First-principles data

According to LDA, monoclinic scandium aluminum indium nitride (Sc₄AlInN₆) [#8] has an energy relative to the composition-weighted average of Sc₂InN₃ and Sc₂AlN₃ in their C2/m forms of 0.645 meV/atom.